{"compound": "Ru(0001) with no preadsorbed species", "system": "band of the symmetric Ru-C stretch of CH3 bonded to two Ru (one mode per cell) at the reacting site after the step AlMe3 → AlMe2* + Me*, slab model with a cell area of 1.0 nm²", "method": "r2SCAN+rVV10", "remark": "such values missed their lab check in r2SCAN+rVV10; the product may have lower forms", "harmonic frequency [1/cm]": 437, "vibrational wavenumber in the harmonic approximation with hydrogen exchanged for deuterium [1/cm]": 412}
{"compound": "rutile germania", "space_group": "P4₂/mnm, no. 136", "system": "As_Ge center, charge 0, spin 1/2, about D2h symmetry, nucleus: O with 3 Ge at 1.87 to 1.91 Å, 4.42 Å from the atom with the most spin, mean of 8 alike", "method": "DD-PBE0 on HSE06 geometries", "remark": "this charge is never the stable one", "isotropic hyperfine interaction with the oxygen-17 nucleus [MHz]": -7.50, "anisotropic part b of the ¹⁷O hyperfine interaction (A∥ = a_iso + 2b) [MHz]": -0.85, "oxygen-17 quadrupole coupling constant (QCC) [MHz]": 8.02, "integrated spin magnetization in the atom's Voronoi volume [electrons]": 0.005}
{"compound": "Hf(OH)₃–OHf(OH)₃ + H2O (aqueous Hf–O cleavage, HfO₂ cluster model)", "system": "hydrolytic cleavage in neat water with 6 additional explicit waters", "method": "LC-ωPBE-D3(BJ)/SMD//B3LYP-D4", "remark": "this method missed its lab check; the change with temperature is unreliable; the metal has fewer neighbors than in many solids, so may react far more easily than its film; the metal may hold too few waters; ωB97M-V's barriers on metals are below measured ones; forms with a further bridge, which can be much lower, were left out", "common logarithm of the transition-state theory (TST) rate per bond per second in pure water at 80 °C": 4.8, "common logarithm of the transition-state theory (TST) rate per bond per second in pure water at 160 °C": 6.3}
{"compound": "Al₂O₃ (amorphous, initially bare) after HCl adsorption to a surface coverage of 5.4 per square nanometer", "system": "removal of one surface atom as AlCl3(g), in-plane supercell area: 1.11 nm2", "method": "r2SCAN+rVV10", "remark": "not checked against measurements; a rebuilt layer, which a real surface needn't reach; an upper bound; one patch of a glass that a learned potential made", "removal energy of the most easily removed site found, with surface species providing any ligands [eV]": 3.99}
{"compound": "reaction MoCp(CO)2(NO)* → Mo(CO)2(NO)* + (Cp)* on Mo(110) precovered with 11.4 O per nm²", "system": "periodic surface cell of 1.75 square nanometres", "method": "rev-vdW-DF2", "remark": "this method missed its lab check on clean surfaces' barriers; the layer has a lower arrangement that the search missed; the layer rearranges into a higher form than its reference, and a lower one may exist", "transition-state level on the energy profile, with the gas-phase reactant as zero [eV]": 0.36}
{"compound": "pristine GaN(10-10)", "system": "ordered monolayer of the phosphonic acid C12H27O3P (R-PO(OH)2 → RPO3H* + H*, R = dodecyl, H* on a surface anion), 2.43 molecules/nm², 2 per cell", "method": "r2SCAN+rVV10 on rev-vdW-DF2 geometries", "remark": "not checked against measurements; protons moved, so the layer isn't quite the equation's product", "energy change per molecule on reaction of the gas with the uncoated surface (negative if energy is released) [eV]": -6.34}
{"compound": "O_i near the amorphous-Al₂O₃/β-Ga₂O₃(-201) heterointerface", "system": "z = 3.1 Å into a-Al₂O₃ (z = 0 at interface 1), bonding neighbors: q = +2, 2 Al + 1 O, and q = -2, 3 Al", "method": "HSE06", "remark": "one site in one model; its depth differs with its charge", "net spin magnetic moment in charge state +2 [Bohr magnetons]": 0.00, "nearest-neighbor distance of the O atom, to O, charge state +2 [Å]": 1.428, "IAO charge of the O atom, charge state +2 [e]": -0.41}
{"compound": "gaseous SiH2", "system": "name: silylene", "method": "binary-encounter-Bethe (BEB) theory on G0W0 levels//ωB97X-D3(BJ)", "remark": "not checked against measurements", "total ionisation cross section σ_ion for 10 eV electrons [Å²]": 0.115, "total ionisation cross section σ_ion for 12 eV electrons [Å²]": 0.606, "total ionisation cross section σ_ion for 15 eV electrons [Å²]": 1.55, "total ionisation cross section σ_ion for 20 eV electrons [Å²]": 2.86, "total ionisation cross section σ_ion for 30 eV electrons [Å²]": 4.34, "total ionisation cross section σ_ion for 50 eV electrons [Å²]": 5.01}
{"compound": "beta-Si3N4", "space_group": "P63/m", "system": "Al on Si's site next to a vacancy of N, on the N site with 3 Si neighbours at a mean 1.74 Å, net spin 1 μB at charge -1 and 0 μB at charge -2", "method": "HISS", "remark": "the pair isn't bound at some charges; this method missed its lab check", "(2-/-) double acceptor level above the valence band [eV]": 4.51, "(2-/-) double acceptor level below the conduction band [eV]": 2.12}
{"compound": "OH-terminated anatase TiO₂(001) (4.7 terminal OH nm⁻²)", "system": "surface Ti atom (bonded to 5 O, and to N of the adsorbate; 1.5 Å below the adsorbate-free surface's top heavy atom) beside intact adsorbed NEt3, coverage 0.78 × 10¹⁴ cm⁻²", "method": "PBEsol ΔSCF on r2SCAN+rVV10 geometries", "remark": "the real surface's full reconstruction is left out; at best metastable, as a reacted form is lower; less sure for a transition metal in a compound", "Ti 2p3/2 binding energy shift relative to the substrate peak [eV]": -0.13}
{"compound": "amorphous indium zinc oxide with an atomic In:Zn ratio of 1:1", "system": "Zn atom (neighbours O at 1.91, 1.94, 2.16 and 2.26 Å; nearest metal Zn at 2.87 Å; 1.75 Å from the defect) at an O vacancy (charge +2; the missing O was bonded to 3 In and 1 Zn; nearest metals Zn at 1.8 Å, In at 2.5 Å, In at 2.7 Å, In at 2.7 Å and Zn at 3.0 Å)", "method": "HSE06 ΔSCF on r2SCAN geometries", "remark": "not checked against measurements; a learned potential made the glass; includes a lasting rearrangement of the glass; without the cell's charged background, about 0.2 eV higher per unit of positive charge", "ΔBE(Zn 2p) relative to the Zn mean in the defect-free film [eV]": 1.17}
{"compound": "clean GaAs(110)", "system": "recoil ejection of Ga from the surface, cell 1.35 nm², 0 K, Ga lying 0.66 Å below the highest atom (3 Ga-As bonds to the surface) recoiling with 6.752 eV at 25° from the outward normal, azimuth random and open, single trajectory", "method": "r2SCAN molecular dynamics", "strongest attractive force pulling the gallium atom back towards the surface [eV/Å]": 2.37, "vertical rise Δz of Ga at maximum force [Å]": 0.93, "emission angle with respect to the normal at the moment the gallium escapes the surface [°]": 33, "tangential kinetic energy of the gallium atom as it breaks free of the surface [eV]": 0.33, "slab kinetic energy at the moment of Ga escape [eV]": 0.41, "max. displacement in the slab as the Ga gets clear [Å]": 0.69}
{"compound": "Si(111)-(2×2) in the adatom/rest-atom reconstruction, adsorbate-free", "system": "etch step CH3F(g) → CH3 (on 1 Si) + F (on 1 Si) (CH3F breaking its C-F bond), in-plane supercell area: 1.54 nm2", "method": "rev-vdW-DF2//r2SCAN+rVV10", "remark": "not checked against measurements", "activation barrier relative to the adsorbed state [eV]": 0.61, "energy of the TS referenced to the separated reactants [eV]": 0.35, "reverse activation energy [eV]": 3.94, "effective barrier, defined as the largest rise from any state to a later state [eV]": 0.61}
{"compound": "aqueous-phase scission of the silicon–nitrogen bond in SiF₃-N(CH₃)₂ (a molecular model for SiCN) by the F⁻ ion", "system": "3 added explicit waters, c(etchant) = 1 mol/L, along the associative path", "method": "ωB97M-V/C-PCM//B3LYP-D4", "remark": "this method missed its lab check; rough, as its top isn't a saddle; ωB97M-V's Si-N barriers are far below those from measured etch rates", "Gibbs energy of activation at 25 °C taken as the largest increase from the reactants or any preceding minimum [kJ/mol]": 46.4, "decadic logarithm of the Eyring–Polanyi rate per bond in s⁻¹ at 25 °C with etchant at 1 mol dm⁻³": 4.7}
{"compound": "GaP", "space_group": "F-43m", "system": "recoiling Ga atom, bonded to 4 P, 144-atom cell at 0 K, kicked about 3° off [111], 3° from pointing at a bonded neighbour, on a line that passes 0.1 Å from the P atom 2.4 Å ahead", "method": "r2SCAN molecular dynamics", "remark": "not checked against measurements; from the kinematics of one head-on collision with a free atom", "threshold H ion energy for any lasting displacement damage [eV]": 244, "threshold He ion energy for any lasting displacement damage [eV]": 66.7, "threshold B ion energy for any lasting displacement damage [eV]": 29.5, "threshold F ion energy for any lasting displacement damage [eV]": 20.4, "threshold Ar ion energy for any lasting displacement damage [eV]": 14.8, "threshold As ion energy for any lasting displacement damage [eV]": 13.7}
{"compound": "one adsorbed platinum atom at a step with a triangular microfacet (B type) on the (111) surface of rhodium", "method": "transition-state theory on r2SCAN+rVV10 with PBEsol's prefactor", "remark": "this method missed its lab check on barriers; the slab's magnetism may be an artefact", "terrace hopping rate per path at 25 °C [s⁻¹]": 3.1e+08, "terrace hopping rate per path at 100 °C [s⁻¹]": 1.7e+09, "terrace hopping rate per path at 250 °C [s⁻¹]": 1.2e+10, "terrace hopping rate per path at 400 °C [s⁻¹]": 3.5e+10}
{"compound": "amorphous indium gallium zinc oxide with an atomic ratio of In:Ga:Zn = 5:1:6", "system": "O atom (bonded to 1 In and 3 Zn at 1.91 to 2.05 Å), melt-quench model no. 7, without defects", "method": "r²SCAN", "remark": "such values missed their lab check; a learned potential made the glass", "electric quadrupole coupling constant C_Q of the O-17 nucleus [MHz]": -2.98, "quadrupolar asymmetry": 0.16}
{"compound": "SiCl₄* → SiCl₃* + Cl* on Co/Si-terminated CoSi(100) with 2.6 acac per nm²", "system": "1.56 nm² cell, acac: acetylacetonate", "method": "harmonic transition-state theory on RPBE//rev-vdW-DF2", "remark": "may be too fast, as any rise to the separated fragments isn't counted; the reactant is unbound in this method, so this means little", "200 °C forward rate constant, log10(k/s⁻¹)": -8.8, "300 °C forward rate constant, log10(k/s⁻¹)": -5.0, "400 °C forward rate constant, log10(k/s⁻¹)": -2.3}
{"compound": "(101) surface of α-cristobalite SiO₂ bearing 2.4 trimethylsiloxy and 2.4 OH groups per nm²", "system": "etch step (*O)Si(CH3)3 + HF(g) + MeOH(g) → (*O)SiF(CH3)2 + CH3OH(g) + CH4(g) (HF replacing CH3, with MeOH as the proton's relay), in-plane supercell area: 1.63 nm2", "method": "ωB97M-V//r2SCAN+rVV10", "remark": "not checked against measurements", "combined adsorption energy of the two reactant molecules before reaction (negative = exothermic) [eV]": -1.24, "ΔE_rxn (separated reactants → separated products) [eV]": -1.75, "ΔE (separated reactants → separated products, best site) [eV]": -1.92, "energy of the adsorbed products relative to the separated reactants, before desorption [eV]": -2.69}
{"compound": "an O vacancy with added 2 F near the interface of amorphous HfO2 on amorphous SiO2 (model 2)", "system": "1.0 Å into the amorphous HfO2 from interface 1", "method": "r²SCAN", "remark": "one site in one model; a lower structure may be missing; not checked against measurements", "binding energy relative to 2 separated F interstitials 6.0 Å deep in amorphous HfO₂ (positive for binding), with the Fermi level at the a-HfO₂ VBM [eV]": 2.72, "binding energy relative to 2 separated F interstitials 6.0 Å deep in amorphous HfO₂ (positive for binding), with the Fermi level at the a-HfO₂ midgap [eV]": 2.72}
{"compound": "normal Al-O bond in the near-interface region of Al₂O₃ on GaN(0001)", "system": "1.1 Å into the amorphous Al2O3 from interface 2, the N face, (000-1), of GaN against Al2O3, total charge 0, reaction: Al-O + H2 → Al-H + H-O", "method": "HISS", "remark": "one path at one site in one model; not checked against measurements", "forward energy barrier [eV]": 1.69, "reverse activation energy [eV]": 0.40, "reaction energy [eV]": 1.28}
{"compound": "wurtzite AlN", "space_group": "P63mc", "system": "Zr on Al's site next to interstitial N, charge -1, spin 1/2, about C1 symmetry, nucleus: Zr with 5 N at 2.04 to 2.13 Å, part of the defect, 2.04 Å from the atom with the most spin", "method": "PBEsol on HSE06 geometries", "remark": "this charge is never the stable one; the isotropic part lacks core polarization", "Zr-91 spin-dipolar hyperfine constant A_dip (A∥ = A_iso + 2A_dip) [MHz]": 1.64}
{"compound": "SiH₂I adsorbate on the Si-terminated (011) surface of PtSi (axis setting b < a < c) precovered with 15.8 Si atoms per nm²", "system": "periodic surface cell of 1.58 square nanometres", "method": "r2SCAN+rVV10//rev-vdW-DF2", "remark": "the same calculation in rev-vdW-DF2 missed its lab check on clean surfaces; the surface itself rearranges; the layer rearranges into a lower form than its reference; the search may have missed a lower arrangement of the layer", "formation energy (gas-phase references: SiH₄, HI, H₂) [eV]": -1.69, "adsorption energy relative to that on the clean surface (positive = destabilized) [eV]": 0.30}
{"compound": "the aqueous cleavage of the Sn-O bond of Sn(OH)-OSnOH (a cluster model of SnO) by H2O2 (keeping its O-O bond)", "system": "3 further explicit waters, etchant at 1 mol/L, a second alternative to the lowest path found, a path on which the metal first binds the new group", "method": "ωB97M-V/SMD//B3LYP-D4", "remark": "this method missed its lab check; the metal has fewer neighbors than in many solids, so may react far more easily than its film; the metal may hold too few waters; ωB97M-V's barriers on metals are below measured ones; forms with a further bridge, which can be much lower, were left out", "Gibbs energy of activation at 25 °C taken as the largest increase from the reactants or any preceding minimum [kJ/mol]": 43.1}